Computed values

t-ZrO2 (001) slab in vacuum (P42/nmc, 4 cation layers), orientation given for a 3.6 × 3.6 × 5.2 Å bulk cell, each surface carrying 2 adsorbed H2O per 26 Å² by r2SCAN+rVV10 (remark: this method missed its lab check; the film left that phase as it relaxed, and what it became depends on the search) => energy change from the bare film (per H2O taken up, negative if favorable) -1.464 eV
free-standing (111) slab of polar orthorhombic (Pca21) Hf0.5Zr0.5O2 with 5 cation layers, polarization along the c axis, alternating Hf/Zr layers, coverage of 5 H2O per 45 Å² on each surface by one-shot HSE06 on r2SCAN+rVV10 orbitals and geometries (remark: the same calculation in r2SCAN+rVV10 missed its lab check; includes the effect of the field from its faces' net charge) => energy change from the bare film (per H2O taken up, negative if favorable) -0.887 eV
isolated ZnO(0001) slab of 3 cation planes built from the P6_3mc wurtzite phase, 2×2 slab, positive and negative faces covered with OH⁻ and H⁺, respectively, at 2 per 36 Å² each by HSE06 on r2SCAN+rVV10 geometries (remark: not checked against measurements; rough, as the bare film leaves this phase) => energy change from the bare film (per pair of charges put on the faces, taking up H2O, negative if favorable) -1.060 eV
free-standing (101) slab of polar orthorhombic (Pca21) HfO2 with 8 cation layers, polar c axis, coverage of 4 H2O per 36 Å² on each face by LDA on r2SCAN+rVV10 geometries (remark: the same calculation in r2SCAN+rVV10 missed its lab check; includes the effect of the field from its faces' net charge; it may have no barrier to the lower form; only metastable) => energy change from the bare film (per H2O taken up, negative if favorable) -1.706 eV
free-standing (0001) film of 4 cation layers cut from hexagonal (P-3m1) La2O3, 3.9 × 3.9 × 6.1 Å cell setting, 2×2 lateral supercell, uptake of 7 H2O per 53 Å² of each surface by LDA on r2SCAN+rVV10 geometries (remark: the same calculation in r2SCAN+rVV10 missed its lab check; the film left that phase as it relaxed, and what it became depends on the search; the phase may yet survive in DFT) => energy change from the bare film (per H2O taken up, negative if favorable) -1.445 eV